Compound & Space group & System & Method & Remark & Result \\
\hline
monoclinic Ti$_2$TaNb$_3$N$_6$ & Cm, no. 8 & +2.4% biaxial strain in the (100) plane, other dimensions held & PBE & doubtful & strain energy E$_s$ 25.33 meV atom⁻¹ \\
monoclinic Mg$_2$GeO$_2$S$_2$ & Cm, no. 8 & - & PBE+D3(BJ) & doubtful: it includes the strain energy of another functional's geometry & E$_{form}$ -1.53 eV/atom \\